[MN12-L] rock-salt AlN, -0.75% axial strain in the [001] direction: electron effective mass m* = 0.35 m0
[PET-OMat-S (machine-learned potential)] Al₂Co₃Pt₃ (Pmmm): G_H = 70.18 GPa, polycrystalline Young's modulus (Hill) = 185.8 GPa, Hill-averaged Poisson ratio = 0.324, longitudinal sound speed in the polycrystalline material = 4.616 km s⁻¹, aggregate shear-wave velocity V_S = 2.355 km s⁻¹, elastic Debye temperature θ_D = 330.9 K
[r²SCAN] HfMoTa₄ (Amm2), same cell size and shape as Ta₄NbMo: nearest-neighbor distance averaged over all atoms = 2.768 angstrom, avg. NN distance at the Hf site (8 neighbors) = 2.860 angstrom
[EAM (force field)] Co₂Cu₈Pt (C2/m): atomic volume = 11.6 Å^3/atom